First-principles data

Calculations on the (11-20) surface of δ-AuSn (P6<sub>3</sub>/mmc, hexagonal) (4.3 Å thick layer) with PW91 yield a density of states within about 0.2 eV of the Fermi level of 0.425 states/eV per atom.